2H-WSe2 (P63/mmc) with Re on 2% of the W sites (3.2×10²⁰ cm⁻³), bulk layered crystal, periodic array of neutral dopants, at the undoped r2SCAN+rVV10 lattice, site symmetry mm2, no spin-orbit coupling by LAK on r²SCAN+rVV10 geometries (remark: not checked against measurements; another form is close in energy, and other methods may prefer it) → computed ε̄_d(maj) − E$_{V}$ of the in-gap Re d level, majority spin 0.73 eV, computed bottom of the majority-spin Re d level in the gap, above the valence band edge 0.69 eV, computed highest energy of the majority-spin Re d-like gap state above the top of the valence band 0.75 eV, occupation of the Re d level in the gap, majority spin 100 %, share on Re of the majority-spin Re d level in the gap 30 %